Computed values

## NbRuC [P3m1]
PET-MAD-S 1.6 (machine-learned potential) results
compression modulus: 235 GPa

## kotulskite (PdTe), under biaxial strain of -0.5% in the (0001) plane
PET-OMat-S (machine-learned potential) results
lowest optical phonon frequency at Γ (imaginary shown as negative): 71.07 cm-1

## hcp In [P6_3/mmc]
WC results
calculated band-gap energy: 0.00 eV
lab value: In (I4/mmm): band gap = 0 eV (a metal, no gap)

## Mg2Si2PSbAs2 [C2], -3% biaxial strain in the (001) plane
DFT-r2SCAN results
remark: doubtful
ε∞ (isotropic average): 9.324
mean long-wavelength refractive index: 3.054

## TlSrFCl2 [P2_1/m]
rev-vdW-DF2 results
me*: 0.73 m_e

## CsLiTe [Pnma]
DFT-r2SCAN results
remark: doubtful
hole effective mass (harmonic mean over directions): 1.347 m_e

## Au2Ni4In2BC [I4/mmm]
DFT-PBEsol results
remark: without LO-TO splitting
highest optical phonon frequency at Γ: 713 cm-1

## LaYPd2 [P4/mmm], same cell size and shape as LaYAg2
optPBE-vdW results
density of electronic states g(E) within roughly 0.2 eV on either side of the Fermi level: 0.862 states/eV per atom
mean carrier speed at the Fermi energy: 4.350 10⁵ m/s

## InSbSe2 [R-3m]
DFT (LDA) results
remark: doubtful: it includes the strain energy of another functional's geometry
heat of formation: -0.27 eV/atom

## CsNaPdH2 [I4mm]
DFT-PBEsol results
remark: doubtful: two programs disagree under PBEsol
ε∞ (isotropic average): 8.161
mean long-wavelength refractive index: 2.857

## Rb2NaInCl4 [P2/m]
vdW-DF2 results
average volume per atom: 33.1 Å^3/atom

## PtN2O2 [R-3m], under 3 GPa pressure
r2SCAN+rVV10 results
remark: without LO-TO splitting
highest optical phonon frequency at Γ: 2419 cm-1

## ordered InTe0.5Se0.5 [Cm]
HSE06+D3 results
mixing energy relative to InSe and InTe in the R3m structure: 7.773 meV per atom

## CuC2NH2Br [P-1], under biaxial strain of +1.2% in the (010) plane
rVV10 results
remark: without LO-TO splitting
highest optical phonon frequency at Γ: 3108 cm-1

## Al6WO12 [R-3]
r2SCAN+D3(BJ) results
average volume per atom: 9.0 Å^3/atom

## Rb2AgCuTe2 [P-6m2]
GW (G₀W₀@HSE06) results
calculated direct band gap: 1.598 eV

## A15 V3Ir [Pm-3n], +3% uniaxial strain along [001]
BEEF-vdW results
density of electronic states g(E) within roughly 0.2 eV on either side of the Fermi level: 0.706 states/eV per atom
strain energy: 13.96 meV per atom
σ_uniaxial (tensile > 0): 10.81 GPa

## Sr3Ca5Ru2N8 [P1]
DFT-r2SCAN results
average volume per atom: 16.2 Å^3/atom

## ScPbO2Cl [I4mm]
MVS results
me*: 1.79 m_e

## Cs2SnCl2I2 [I4/mmm], +1.6% biaxial strain in the (100) plane
r2SCAN+rVV10 results
calculated direct band gap: 1.798 eV
lab value: unstrained Cs2SnCl2I2 (I4/mmm): optical gap = 2.62 eV (powder, diffuse reflectance)

## BaAu2Ga2 [I4/mmm], under uniaxial strain of +2.25% in the [001] direction
DFT-HSE06 results
density of electronic states g(E) within roughly 0.2 eV on either side of the Fermi level: 0.465 states/eV per atom
strain energy: 1.162 meV per atom
σ_uniaxial (tensile > 0): 0.755 GPa

## SnPtS3Se [C2/m]
DFT-PBEsol results
vt (polycrystal): 2.120 km/s
θD from elastic constants: 247.5 K

## SO2 [P212121]
PET-OMat-S+D3(BJ) (machine-learned potential) results
lowest optical phonon frequency at Γ (imaginary shown as negative): 56.93 cm-1

## MgCa2S3 [Immm]
DFT-r2SCAN results
remark: doubtful
me*: 0.44 m_e